Ba5Sr4 (space group I4/mmm), neutral H interstitial, 27-atom cell / DFT (r2SCAN) / density of states within about 0.4 eV of the Fermi level: 1.361 states/eV per atom
ZrTiTe4 (space group P2/m) / TM / density of states within about 0.4 eV of the Fermi level: 0.433 states/eV per atom